Computed values

Tl5F3Br2 (C2/m), S substituting for Br, 25% S | rMS-RPBEl (remark: doubtful) | total magnetization of the cell 1 μ_B | max. atomic spin moment ms 0.256 μ_B
2H-CuAlO2 (P63/mmc), Te substituting for Cu, 1 in 8 | HSE06 (remark: doubtful) | total magnetization of the cell 0.500 μ_B | max. atomic spin moment ms 0.124 μ_B
W2MoVTe8 (Imm2, No. 44), neutral Te_i center, 24-atom cell | HSE06 | total magnetization of the cell 2 μ_B | max. atomic spin moment ms 1.928 μ_B
ilmenite-type magnesium metagermanate, Mn_Mg center, 1 in 8 | rSCAN | total magnetization of the cell 5 μ_B | max. atomic spin moment ms 4.505 μ_B